First-principles data

Within HSE06 hybrid DFT, Rb3Pm2TmTe6 (C2/m, no. 12) (remark: 4f levels left out) is found to have a computed direct band gap of 2.53 eV. Within r2SCAN meta-GGA, LaAl (Pbcm, no. 57) is found to have an average Bader charge of La of 1.00 e and an average Bader charge of Al of -1.00 e. Within r2SCAN meta-GGA, CoNi3 (Pmmm, no. 47) is found to have an atomic volume of 11 Å^3/atom. Within r2SCAN+rVV10 shifted to the HSE06 gap, BaYAgSe3 (P21/m) is found to have a refractive index for 589 nm light polarised at an angle of 37° to the a-axis of 2.69, a principal refractive index at 589 nm (axis inclined 53° to c) of 2.75 and a refractive index nb at 589 nm of 2.79. Within r2SCAN meta-GGA, CrFeSb4 (P2/m, no. 10) is found to have a ρ × λ (worst axis) of 70.5 ×10⁻¹⁶ Ω m². Within r2SCAN meta-GGA, ZnGa6Al12 (R-3) is found to have a number of electrons in occupied 3d states per Zn atom of 9.9, a mean energy of the filled zinc 3d states measured from the Fermi level of -8.26 eV, a number of electrons in occupied 4s states per Ga atom of 1.1, a mean energy of the filled gallium 4s states measured from the Fermi level of -6.04 eV, a number of electrons in occupied 4p states per Ga atom of 2.0 and a mean energy of the filled gallium 4p states measured from the Fermi level of -4.13 eV. Within r2SCAN meta-GGA, LuNi4Sn (F-43m, no. 216) is found to have a CIE L* of 77, an a* of -2, a CIELAB b* (+ yellow, − blue) of -1 and a CIELAB chroma C* of 2. The Mössbauer hyperfine parameters of 99Ru in HfRu4Al3 (Pmmm, no. 47) was studied in r2SCAN meta-GGA, where its average Mössbauer isomer shift (IS) referenced to ruthenium metal equals -0.35 mm/s.